First-principles data

Within r²SCAN+rVV10//rev-vdW-DF2, the surface reaction Al(CH3)3(ads) + RuF5(ads) → Al(CH3)3F(ads) + RuF4(ads) on Al-terminated RuAl(100) (remark: this method puts whole depositions too far uphill) is found to have a reaction energy with each species adsorbed separately of -2.14 eV. As on Ga's site in beta-Ga2O3 (C2/m) (octahedral Ga site, charge +2) was studied in DFT (r2SCAN), where its As displacement from the ideal lattice site equals 0.05 angstrom. Within r²SCAN ΔSCF on r²SCAN+rVV10 geometries, a surface Cu atom (bonded to 9 Cu, and to N of the adsorbate; 0.1 Å above the adsorbate-free surface's top heavy atom; one of 2 alike) beside intact adsorbed MeNHNH2 on clean Cu(111) (coverage 1.14 per nm²) (remark: its lab check passed, but had no case like this) is found to have a Cu 2p3/2 binding energy (referenced to the Fermi level, calibrated to one measured line) of 932.55 eV, a Cu 2p3/2 core-level shift with respect to the substrate line of -0.26 eV, an initial-state part of BE(Cu 2p3/2) − BE(substrate Cu 2p3/2) of -0.25 eV and a final-state contribution to the Cu 2p3/2 core-level shift relative to the substrate peak of -0.01 eV. Within RPBE on rescaled PBEsol geometries, the open step along [11-2] on the (111) surface of Ir (Fm-3m) (unreconstructed, one layer high, from the vicinal (243) surface with terraces 8.1 Å wide) (remark: such dipoles came out smaller than the few measured ones) is found to have a step-edge dipole p_step per unit cell along the step (positive if the work function drops) of 0.348 D. A silicon self-interstitial in low quartz (SiO2) (net spin 0 μB at charge +2 and 1 μB at charge +1, in a metastable form at charge +1) was studied in DFT (r2SCAN) (remark: one vibration describes it poorly; from an extrapolated curve; such barriers missed their lab check, and real ones can be far lower), where its classical electron-capture energy barrier from the crossing of the configuration-coordinate curves, initial charge +2 equals 0.30 eV. Br_Nb in Nb(110) (site depth 2.2 Å) was studied in rev-vdW-DF2, where its h_Br above the clean-surface top atomic plane equals -2.60 angstrom, its off-site displacement of Br equals 0.36 angstrom, its distance from the bromine atom to its nearest niobium neighbor equals 2.64 angstrom, its Bader charge of the bromine atom equals -0.80 e and its largest atomic displacement in the host lattice equals 0.18 angstrom. the gas-phase reaction HfF4(NHMe2) → HfF4 + HNMe2 was studied in a collision-limit estimate on PBE0-D3(BJ) (remark: not checked against measurements), where its log10 of an upper bound on the high-pressure rate constant in s⁻¹ at 200 °C equals 6.0, its log10 of an upper bound on the high-pressure rate constant in s⁻¹ at 300 °C equals 8.1 and its log10 of an upper bound on the high-pressure rate constant in s⁻¹ at 400 °C equals 9.6. The reaction O-[C6H11]* + HfCl4 → O-HfCl3* + [C6H11]Cl at a full inhibitor layer of 3-hexyne (bound by hexyne + H* → C6H11*; 2.7 per nm²) on amorphous TiO2 film surface with an areal OH density of 4.1/nm² (1.46 nm² cell) was studied in rev-vdW-DF2//r²SCAN+rVV10 (remark: not checked against measurements; one patch of a glass that a learned potential made), where its ΔEr for forming the adsorbed products from the non-interacting reactants equals -0.76 eV and its reaction energy from the separated reactants to the separated products equals -0.30 eV. Within DFT (r2SCAN), a defect pair of a carbon self-interstitial and a carbon self-interstitial in C (Fd-3m) (charge +1, C2h symmetry, local vibrational mode: the 5th highest of 5 found about its light atoms) (remark: the defect has a further local mode, which wasn't calculated) is found to have a ¹²C→¹³C isotope shift of the harmonic frequency with both defect C atoms substituted of -11.8 cm^-1. Within rev-vdW-DF2, bond scission in SiH3Cl* yielding SiH3* + Cl* on Si-terminated TiSi(210) (axes chosen so that b < c < a) (remark: not checked against measurements) is found to have a reaction energy with each species adsorbed separately of -0.21 eV. Within rev-vdW-DF2//r²SCAN+rVV10, the ligand transfer F* + BCl3 → Cl* + BFCl2, which hands Cl to a top Zr atom (originally bonded to 6 F; already with 2 Cl in place of as many F) on ZrF4(100) in the β phase (1.54 nm² cell) (remark: not checked against measurements; includes a rearrangement after desorption; other bonds change too) is found to have a desorption energy of the volatile product of -0.73 eV. Within rev-vdW-DF2 with spin-orbit coupling, a 4-layer stack of BN in Ab Bc Cb Ac stacking (sites lettered from the bottom, anions in capitals) (remark: not checked against measurements) is found to have a ⟨φ⟩_2 − ⟨φ⟩_1 (layer averages of the electrostatic potential at the atoms, numbered from the lowest layer) of 160.6 mV, a ⟨φ⟩_3 − ⟨φ⟩_2 (layer averages of the electrostatic potential at the atoms, numbered from the lowest layer) of 0.0 mV and a ⟨φ⟩_4 − ⟨φ⟩_3 (layer averages of the electrostatic potential at the atoms, numbered from the lowest layer) of -160.6 mV. Within ωB97M-V/C-PCM//B3LYP-D4, the aqueous cleavage of the P-O bond of PO(OH)2-OPO(OH)2 (a cluster model of phosphosilicate glass) by HF (3 further explicit waters, etchant at 1 mol/L, associative path) (remark: this method missed its lab check; the change with temperature is unreliable) is found to have a log10 of the Eyring rate constant per bond (s⁻¹) at 80 °C and 1 M etchant of 0.2. K on Al's site in α-Al2O3 (R-3c) (in the growth that favours it most, with chemical potentials relative to the elements of -2.77 eV for K and -6.62 eV for Al) was studied in r²SCAN with HSE06 band edges + a polaron self-interaction correction (remark: not converged with the cell's size; not checked against measurements), where its E_f(q = -1, EF = E_VBM) equals 9.29 eV. Al5Mo (R-3c) (0.2 at.% excess Al) was studied in r²SCAN + transition-state theory with r²SCAN vibrations (remark: this method missed its lab check on diffusion in compounds; uses lower magnetic states in which it wasn't relaxed; a lower path may exist), where its Ea(Df.u., ∥ c, 300 °C) for net transport of whole formula units, non-tracer equals 4.85 eV, its lg(D∥c/(cm²/s)) for net, non-tracer transport of complete formula units, T = 100 °C equals -66.9, its lg(D∥c/(cm²/s)) for net, non-tracer transport of complete formula units, T = 300 °C equals -44.0, its lg(D∥c/(cm²/s)) for net, non-tracer transport of complete formula units, T = 400 °C equals -37.7, its pre-exponential factor of the net-transport (non-tracer) diffusion coefficient of whole formula units along the c axis equals 0.04 cm²/s and its pressure-derived activation volume Va of the formula-unit mass-transport diffusivity (non-tracer), along [001] equals 1.06 atomic volumes. Within ωB97X-D3(BJ), the first-order saddle point along the gas-phase silylation pathway from SiH2Cl2 + SiHCl3 to SiH2ClSiCl3 + HCl (singlet path) is found to have an absolute value of the imaginary frequency of 1000 cm^-1, a length of the additional Si-H bond between the two reactants of 1.69 angstrom, a MBO(Si–H) for the additional bond between reactants 1 and 2 of 0.27, a length of the additional Cl-Si bond between the two reactants of 3.41 angstrom, a MBO(Cl–Si) for the additional bond between reactants 1 and 2 of 0.12 and a sum of Hirshfeld atomic charges Σq over the fragment from reactant 1 of -0.14 e.